Within B3LYP-D4/C-PCM, the third transition state in the aqueous cleavage of the Ge-O bond of Ge(OH)3-OGe(OH)3 (a cluster model of GeO2) by NH2OH (by its O) (3 further explicit waters, etchant at 1 mol/L, associative path; at this point: Ge-O breaks) is found to have a Ge–O distance to the leaving group of 2.482 Å and a magnitude of the imaginary wavenumber of 49 cm-1.
Within B3LYP-D4/C-PCM, the second transition state in the aqueous cleavage of the Ge-O bond of Ge(OH)3-OSi(OH)3 (a cluster model of SiGe's oxide) by acid hydrolysis with H3O⁺ (3 further explicit waters, etchant at 1 mol/L, associative path; at this point: H transfer) is found to have a Ge–O distance to the leaving group of 1.916 Å and a magnitude of the imaginary wavenumber of 262 cm-1.